{"compound": "Pb2HfZrO6", "space_group": "P4/mmm, tetragonal", "system": "at 16 GPa", "method": "HSE06@PBE", "calculated band gap [eV]": 3.5}
{"compound": "MnZrO3", "space_group": "R-3, rhombohedral", "method": "DFT-PBEsol", "remark": "doubtful", "electron effective mass [m₀]": 2.36}